DFT results

| Formula | Space group | Method | Computed band gap [eV] |
|---|---|---|---|
| hexagonal PbCdSSe | P-6m2 | PBEsol | 0.4 |
| TiGeAs | P4/nmm | LDA | 0.0 |